crystal; symmetry; system; functional; result
Nb3Rh7; C2/m, #12; (100) surface plane, 6.9 Å slab; DFT (PBEsol); work function φ 4.02 eV
Hf4Sb2AsP; P-3m1, #164; (11-20) surface plane, 5.7 Å slab; DFT (r2SCAN); work function φ 4.11 eV
Fe3B; Pnma, #62; -; MACE-MPA-0 (machine-learned potential); average volume per atom 9.8 A^3/atom
BSe; Fmm2, #42; atomically thin sheet, number of layers: 4; r2SCAN+D3(BJ); E_vac − E_VBM 5.36 eV
TaCuAl2; P4/mmm, #123; point defect V_{Al}^0, calculated in a cell of 32 atoms; TASK; D(E) averaged from about 0.4 eV below to about 0.4 eV above EF 0.293 states/eV per atom
Pd3In; Pm-3m, #221; point defect W_{In}, sublattice concentration 1/8; DFT (r2SCAN); substitution energy 0.81 eV
HfTi4N4; I4/m, #87; (001) surface plane, 6.3 Å slab; r2SCAN+SOC; work function φ 2.59 eV
GeSi5; P63mc; neutral Ge-on-Si antisite (site 2 of 5), 48-atom cell; DFT (PBEsol); "theoretical largest spacing between adjacent energy levels near the Fermi level 0.219 eV; theoretical energy gap between occupied and unoccupied states 0.219 eV"